Simulation summary

formula	space group	theory	result
GdRhTe	F-43m	r²SCAN	5s orbital population per Te atom (occupied states) 1.6; mean energy of the filled tellurium 5s states measured from the valence band edge -12.42 eV; 5p orbital population per Te atom (occupied states) 4.2; mean energy of the filled tellurium 5p states measured from the valence band edge -4.28 eV
Sc2RuSn	P4/mmm	r²SCAN	3d orbital population per Sc atom (occupied states) 1.8; band center ε_3d − E_F of occupied Sc states -2.11 eV; 4d orbital population per Ru atom (occupied states) 7.5; band center ε_4d − E_F of occupied Ru states -2.18 eV; 5s orbital population per Sn atom (occupied states) 1.5; band center ε_5s − E_F of occupied Sn states -7.74 eV
Y3RhGe3	C2/m	r²SCAN	4p orbital population per Ge atom (occupied states) 3.0; band center ε_4p − E_F of occupied Ge states -2.76 eV
HoCoGa5	P4/mmm	r²SCAN	4p orbital population per Ga atom (occupied states) 2.0; band center ε_4p − E_F of occupied Ga states -3.75 eV
CoRh2Ga4	R-3m	r²SCAN	4p orbital population per Ga atom (occupied states) 2.1; band center ε_4p − E_F of occupied Ga states -4.03 eV
BaPd2SnS4	C2	r²SCAN	5p orbital population per Ba atom (occupied states) 6.0; mean energy of the filled barium 5p states measured from the valence band edge -12.63 eV; 4d orbital population per Pd atom (occupied states) 9.0; mean energy of the filled palladium 4d states measured from the valence band edge -2.58 eV; 5s orbital population per Sn atom (occupied states) 1.3; mean energy of the filled tin 5s states measured from the valence band edge -7.86 eV
Ca6P2NS	P21/c	r²SCAN	3p orbital population per P atom (occupied states) 4.9; band center ε_3p − E_F of occupied P states -2.85 eV; 2p orbital population per N atom (occupied states) 4.9; band center ε_2p − E_F of occupied N states -2.86 eV; 3p orbital population per S atom (occupied states) 5.4; band center ε_3p − E_F of occupied S states -4.62 eV
Ti20Ge9Sb3	Pm	r²SCAN	5s orbital population per Sb atom (occupied states) 1.5; band center ε_5s − E_F of occupied Sb states -10.78 eV; 5p orbital population per Sb atom (occupied states) 3.7; band center ε_5p − E_F of occupied Sb states -4.14 eV
La2WMoC3	Cm	r²SCAN	2p orbital population per C atom (occupied states) 3.2; band center ε_2p − E_F of occupied C states -3.29 eV
ZrTeSe	C2/m	r2SCAN+rVV10	4d orbital population per Zr atom (occupied states) 2.8; 5s orbital population per Te atom (occupied states) 1.8; band center ε_5s − E_F of occupied Te states -11.00 eV; 5p orbital population per Te atom (occupied states) 4.4; band center ε_5p − E_F of occupied Te states -2.48 eV; 4p orbital population per Se atom (occupied states) 4.5
La6SbSe3S2	C2/m	r2SCAN+rVV10	5d orbital population per La atom (occupied states) 2.1; 4f orbital population per La atom (occupied states) 0.2; band center ε_4f − E_F of occupied La states -2.27 eV; 5s orbital population per Sb atom (occupied states) 1.4; band center ε_5s − E_F of occupied Sb states -9.37 eV; 5p orbital population per Sb atom (occupied states) 3.6
Ag2TaSbO6	Fm-3m	r²SCAN	5p orbital population per Sb atom (occupied states) 1.0; mean energy of the filled antimony 5p states measured from the valence band edge -5.64 eV; 2p orbital population per O atom (occupied states) 5.0; mean energy of the filled oxygen 2p states measured from the valence band edge -2.87 eV